Within HSE06, interstitial H in 4H-SiC in P63mc (net spin 1 μB at charge 0 and 0 μB at charge -1, in a metastable form at charge -1) (remark: one charge is never the lowest (negative U); such barriers missed their lab check, and real ones can be far lower) is found to have a classical electron-capture energy barrier from the crossing of the configuration-coordinate curves, initial charge 0 of 0.60 eV, a Marcus-theory energy barrier to electron capture, initial charge 0 of 0.55 eV, a classical activation energy for hole capture at charge -1, from the CC diagram of 0.21 eV and an activation barrier for capture of a hole at charge -1, Marcus model of 0.11 eV.
Co on Hf's site in monoclinic HfO2 in P21/c (net spin 3 μB at charge +2 and 2 μB at charge +1, in a metastable form at charge +1) was studied in DD-r2SCAN (remark: the same atoms are lower as another defect; the spin is unsure; a real capture probably passes through an excited state; the host also self-traps holes; such barriers missed their lab check, and real ones can be far lower), where its classical activation energy for hole capture at charge +1, from the CC diagram equals 0.01 eV and its activation barrier for capture of a hole at charge +1, Marcus model equals 0.00 eV.
Within HISS, F(O) in α-quartz silica (net spin 0 μB at charge +1 and 1 μB at charge 0) (remark: one charge is never the lowest (negative U); one vibration describes it poorly; from an extrapolated curve; such barriers missed their lab check, and real ones can be far lower) is found to have a classical electron-capture energy barrier from the crossing of the configuration-coordinate curves, initial charge +1 of 0.33 eV, a Marcus-theory energy barrier to electron capture, initial charge +1 of 0.08 eV and an activation barrier for capture of a hole at charge 0, Marcus model of 0.40 eV.
Within r2SCAN, Au(i) in α-gallium nitride (net spin 0 μB at charge +1 and 1 μB at charge 0, in a metastable form at charge +1) (remark: one vibration describes it poorly; such barriers missed their lab check, and real ones can be far lower) is found to have a classical electron-capture energy barrier from the crossing of the configuration-coordinate curves, initial charge +1 of 0.24 eV and a classical activation energy for hole capture at charge 0, from the CC diagram of 1.85 eV.